[SevenNet-l3i5 (machine-learned potential)] TaMoNiGa5 [Pmm2] (remark: without LO-TO splitting): ω_max(Γ) = 222 1/cm
[PET-OMat-S (machine-learned potential)] SrAg2SnSe4 [I-42m] (remark: without LO-TO splitting): ω_max(Γ) = 221 1/cm
[MACE-MPA-0 (machine-learned potential)] Zr6MoCu [Pmmm] (remark: without LO-TO splitting): ω_max(Γ) = 146 1/cm
[r²SCAN] MnRh2In [P4/mmm], +2% equibiaxial strain in (001), other strain components zero (remark: without LO-TO splitting): ω_max(Γ) = 230 1/cm